DFT results

DFT-PBEsol predicts that VSn (P213) has a density of states within about 0.2 eV of the Fermi level of 0.706 states/eV per atom and an energy relative to the P6/mmm structure of 125.2 meV/atom.
LAK predicts that B2 CoGa (Pm3̄m) (+1% uniaxial strain along [001]) (remark: doubtful: the average over energy may be far from the value at the Fermi level itself, and can even change the other way) has a density of states within about 0.2 eV of the Fermi level of 0.585 states/eV per atom and a mean Fermi velocity of 2.438 10⁵ m/s.
DFT (LDA) gives CaMg₆Sc (P6̄m2) (on the lattice of CaMg6Y) a density of states within about 0.2 eV of the Fermi level of 0.751 states/eV per atom.
r²SCAN+D3(BJ)+SOC gives Hf₂PdCu₃ (P4mm) a density of states within about 0.2 eV of the Fermi level of 0.398 states/eV per atom.
hybrid DFT (HSE06) predicts that Hf₂S (P6₃/mmc) (+0.75% biaxial strain in the (0001) plane) has a density of states within about 0.2 eV of the Fermi level of 0.310 states/eV per atom, an energy relative to the unstrained cell of 1.718 meV/atom and a mean in-plane stress, positive in tension of 1.905 GPa.
AM05 gives NbTa₂W₃ (P4/mmm) a density of states within about 0.2 eV of the Fermi level of 0.743 states/eV per atom.
MS-B86bl predicts that Ta₄InGeN₂ (P6̄m2) has a density of states within about 0.2 eV of the Fermi level of 0.411 states/eV per atom.
hybrid DFT (HSE06) gives Nb₄CuGa (I422) a density of states within about 0.2 eV of the Fermi level of 0.585 states/eV per atom.